- NaLi2P (sodium lithium phosphide) (space group Fm-3m): PET-OMat-S (machine-learned potential) E_form -0.56 eV per atom
- LaSc3P4 (lanthanum scandium phosphide) (space group Pm-3m): LDA E_form -1.42 eV per atom